Task: estimate the PBEsol+D3(BJ) result for InAlO3 (No. 155).
Answer: calculated widest gap near the Fermi level 2.639 eV and calculated gap between filled and empty levels 2.639 eV

Q: What does PBEsol give for In2GaAlAs4 (Pmm2)?
A: The calculated gap between filled and empty levels is 0.195 eV and the calculated widest gap near the Fermi level is 0.215 eV.